DFT results

- Cu (Fm-3m, No. 225), Ti_Cu + B_i defect complex, 4.09 Å pair in a 108-site cell, 1 host atom common to both first shells, B–Cu coordination number 6: DFT-r2SCAN nearest B–Cu separation 1.92 Å